Simulation summary

triclinic In2AlGa3P6 (P1); HSE (remark: doubtful: it includes the strain energy of another functional's geometry); enthalpy of mixing ΔH_mix from the Cc end members InAl2P3 and InGa2P3 0.790 meV per atom